According to LAK on r²SCAN geometries, an H atom (neighbours Ga at 1.62 Å (which has 3 O), Zn at 1.73 Å (3 O); nearest O at 2.69 and 2.69 Å) at an O vacancy holding one H (charge +1; as H on metal; the missing O was bonded to 1 In, 1 Ga and 1 Zn; nearest metals Ga at 1.6 Å, Zn at 2.1 Å, In at 2.5 Å, Zn at 3.0 Å and In at 3.6 Å) in amorphous InGaZnO4 with a low mass density of 5.24 g cm⁻³ (remark: such values missed their lab check, which had only other elements; a learned potential made the glass) has a quadrupole coupling C_Q of ²H of 0.086 MHz and a field-gradient asymmetry η of 0.23.